Computed values

Formula, Symmetry, System, Method, Result
Ba3Au2H8, I4/mmm, element: H, r²SCAN, binding energy averaged over all H atoms in the crystal 0.32 eV/atom; H-induced volumetric strain with respect to the empty framework 2.4 %; E_hull of the fully H-depleted phase (that phase excluded from the hull) 22 meV/atom; average H binding energy 0.32 eV; energy relative to competing phases after complete removal of hydrogen 22 meV/atom
Sr2TiVO6, P4/mbm, -, r2SCAN+U, density ρ 5.23 g/cm3; signed distance to the hull of all other phases (positive above) 3 meV/atom